First-principles data

Task: estimate the GGA-PBE result for AlB7N8 (space group Cm) (+3% biaxial strain in the (001) plane).
Answer: cell volume per atom 6.8 Å³/atom